DFT results

[r²SCAN+rVV10] Pca2₁ HfO2 with an uncompensated oxygen-vacancy concentration of 1.56% of the O sublattice, lattice-matched to the (001) plane of the polar phase at -2% biaxial strain, in its own lowest-energy orientation, Hf32O63 supercell: effective coordination number of Hf = 6.6, mean bond length of Hf = 2.129 Å, effective coordination number of O = 3.4, mean bond length of O = 2.128 Å
[r²SCAN+rVV10] o-Hf0.5Zr0.5O2 (Pca2₁, polar), (101) film, -3% epitaxial strain, one Hf16Zr16O64 SQS supercell: effective coordination number of Hf = 6.7, mean bond length of Hf = 2.110 Å, effective coordination number of Zr = 6.8, mean bond length of Zr = 2.123 Å, effective coordination number of O = 3.4, mean bond length of O = 2.116 Å
[r²SCAN+rVV10] polar orthorhombic (Pca21) HfO2, clamped to the polar phase's (011) plane at 0% biaxial strain, in its own lowest orientation: effective coordination number of Hf = 6.8, mean bond length of Hf = 2.132 Å, effective coordination number of O = 3.4, mean bond length of O = 2.131 Å
[r²SCAN+rVV10] polar orthorhombic (Pca21) HfO2 with N on 3.12% of the anion sites and compensating vacancies on 1.56% of the O sites, (001) film at +2% biaxial strain, Hf32O61N2 cell: effective coordination number of Hf = 6.6, mean bond length of Hf = 2.145 Å, effective coordination number of O = 3.4, mean bond length of O = 2.145 Å, effective coordination number of N = 3.8, mean bond length of N = 2.133 Å
[r²SCAN+rVV10] Sr4Hf3O10 member of the Ruddlesden-Popper homologous series, P21/c symmetry, under stress-free conditions (remark: not checked against measurements; the Ruddlesden-Popper cell can't hold tilts that may lower it): effective coordination number of Hf = 6, largest displacement of Hf from its ideal site = 0.09 Å, largest displacement of O from its ideal site = 0.40 Å
[r²SCAN+rVV10] TiO2 in the rutile structure with Hf occupying 1 of the Ti sites in 8 formula units, C2/m film in (110) orientation, strained -2% along both in-plane directions (remark: not checked against measurements; for one orientation of the dopants): effective coordination number of Hf = 6, largest displacement of Hf from its ideal site = 0.00 Å, largest displacement of O from its ideal site = 0.11 Å